Simulation summary

r²SCAN gives MnIr3 in Pm-3m a vibrational free energy (50 K) of 28 meV/atom, a vibrational free energy (100 K) of 24 meV/atom, a vibrational free energy (200 K) of 4 meV/atom, a vibrational free energy (298 K) of -27 meV/atom, a vibrational free energy (600 K) of -166 meV/atom and a vibrational free energy (1000 K) of -410 meV/atom. r²SCAN gives SrRuO3 in P2_1/m a vibrational free energy (50 K) of 62 meV/atom, a vibrational free energy (100 K) of 61 meV/atom, a vibrational free energy (200 K) of 51 meV/atom, a vibrational free energy (298 K) of 33 meV/atom, a vibrational free energy (600 K) of -57 meV/atom and a vibrational free energy (1000 K) of -232 meV/atom. r²SCAN predicts that BaZrF6 in P2_1/c has a vibrational free energy (50 K) of 48 meV/atom, a vibrational free energy (100 K) of 46 meV/atom, a vibrational free energy (200 K) of 32 meV/atom, a vibrational free energy (298 K) of 9 meV/atom, a vibrational free energy (600 K) of -101 meV/atom and a vibrational free energy (1000 K) of -303 meV/atom. r²SCAN+rVV10 predicts that AuInSe2 in I-42m has a vibrational free energy (50 K) of 21 meV/atom, a vibrational free energy (100 K) of 13 meV/atom, a vibrational free energy (200 K) of -16 meV/atom, a vibrational free energy (298 K) of -56 meV/atom, a vibrational free energy (600 K) of -224 meV/atom and a vibrational free energy (1000 K) of -506 meV/atom.